First-principles data

[DFT (r2SCAN)] CsCl-type LuHg: calculated band gap = 0.0 eV
[OFR2] Mo-Pt compound MoPt₂ in Immm, No. 71, +1.6% biaxial strain in the (100) plane, other dimensions held: calculated band gap = 0.0 eV
[hybrid DFT (HSE06)] Ba₂Sr₂As₂O in I4/mmm, No. 139: calculated band gap = 1.2 eV
[DFT (r2SCAN)] Li-Sc-Au-Tl compound LiScAuTl in F4̄3m, No. 216: calculated band gap = 0.2 eV
[DFT (r2SCAN)] Co2Pt8ZnCd in I4/mmm: calculated band gap = 0.0 eV
[hybrid DFT (HSE06)] In₆WO₁₂ (indium tungsten oxide) in R3̄, No. 148: calculated band gap = 3.7 eV
[DFT (PBEsol)] Cu₂HgSnSe₂Te₂ in C2, No. 5: calculated band gap = 0.0 eV
[HSE12s+SOC] Na₂Ag₂TiS₄ (sodium silver titanium sulfide) in C222, No. 21: calculated band gap = 2.2 eV